Ru(0001) with one fcc-bound H atom per top-layer Ru atom, surface Ru atom (bonded to 4 H and 9 Ru; 0.1 Å above the adsorbate-free surface's top heavy atom) beside intact adsorbed O2, at a coverage of 0.99/nm² by PBEsol ΔSCF on r²SCAN+rVV10 geometries (remark: at best metastable, as a reacted form is lower; a bond of the surface opens) -> binding energy Eb of the ruthenium 3d5/2 level with respect to the Fermi energy after calibration to one experimental line 279.90 eV, Ru 3d5/2 relative binding energy (substrate line set to zero) -0.09 eV
clean RuAl(110) slab, surface Ru atom (bonded to 6 Al and 4 Ru, and to 2 Cl of the adsorbate; 0.1 Å above the adsorbate-free surface's top heavy atom) beside reacted Si2Cl6 (split into Cl3Si2 (on Ru) and 3 × Cl (on Al and Ru)), at a coverage of 1.00/nm² by r²SCAN ΔSCF on r²SCAN+rVV10 geometries (remark: its lab check passed, but had no case like this; its calibration, in a metal, may not carry over; other products may be lower) -> binding energy Eb of the ruthenium 3d5/2 level with respect to the Fermi energy after calibration to one experimental line 278.98 eV